When V_O near the a-Al2O3/a-InGa3Zn2O8 interface (in the amorphous InGa3Zn2O8, 0.8 Å away from interface 2) is calculated with TASK (remark: one site in one model; one charge is only metastable; the glass itself may hold the carrier; a lower structure may be missing; the same calculation in HSE06 missed its lab check), the (+2/0) charge transition level above the a-InGa3Zn2O8 VBM is 2.90 eV.